Computed values

According to scalar-relativistic r2SCAN, an isolated pair of neutral Se and Sb atoms (lowest electronic state found, relative to the separate atoms) (remark: not checked against measurements) has an interaction energy (0.3 Å apart) of 10318.3 eV, an interaction energy (0.35 Å apart) of 7000.0 eV, an interaction energy (0.4 Å apart) of 4939.8 eV, an interaction energy (0.45 Å apart) of 3475.8 eV, an interaction energy (0.5 Å apart) of 2511.4 eV and an interaction energy (0.6 Å apart) of 1420.7 eV.
According to HSE06, a Si dangling bond (backed by two N and one O) near the interface of SiO2 on Si3N4 (0.7 Å into the amorphous Si3N4 from interface 2) (remark: one site in one model; its depth differs with its charge; this method missed its lab check; includes rebonding) has a vertical level above valence band of amorphous Si3N4 (charge 0 to +1) of -0.09 eV, a relaxation energy after the vertical transition (charge 0 to +1) of 2.12 eV and a mass-weighted displacement ΔQ between the charge states (+1/0) of 9.1 amu^½ Å.
According to B3LYP-D4/C-PCM, the aqueous cleavage of the Si-N bond of Si(NH2)3-N(CH3)2 (a cluster model of SiCN) by OH⁻ (3 further explicit waters, etchant at 1 mol/L, associative path) (remark: this method missed its lab check; ωB97M-V's Si-N barriers are far below those from measured etch rates) has a Gibbs energy rise at 25 °C (between the two points that set ωB97M-V's barrier) of 78.0 kJ/mol.
At the HSE06 level, a vacancy of N beside a vacancy of N in free-standing monolayer h-BN (remark: depends on the cell's size; not checked against measurements) shows a formation energy when neutral (from N2 gas) of 12.36 eV, a formation energy when neutral (B-rich) of 7.02 eV and a formation energy when neutral (N-rich) of 12.36 eV.